vdW-DF-C09 predicts that BaIrGeO6 in P312 (+1% biaxial strain in the (0001) plane) has a total magnetic moment per atom of 0.2 μB per atom.

r2SCAN predicts that Ti4Ta3 in I4/mmm, No. 139 (remark: doubtful: it relaxed to a cell whose proportions differ from the given one's by over 8%) has a c33 of 174.7 GPa, a c44 of 31.41 GPa, a Poisson's ratio (Voigt–Reuss–Hill average) of 0.416, a polycrystalline longitudinal elastic wave velocity v_l of 4.177 km s⁻¹, a v_t (polycrystal) of 1.582 km s⁻¹ and a Debye temperature from elastic wave velocities of 206.0 K.

WC gives CrInO2 in C2/m, No. 12 a total magnetic moment per atom of 0.0 μB per atom.

MVS predicts that FeNiF6 in R-3 (on the lattice of FePdF6) (remark: doubtful: the cells may be in different spin or electronic states, so their differences needn't come from the stated change) has a density of electronic states g(E) within roughly 0.2 eV on either side of the Fermi level of 0.198 states/eV per atom and a spin polarization near the Fermi level of 93.05 %.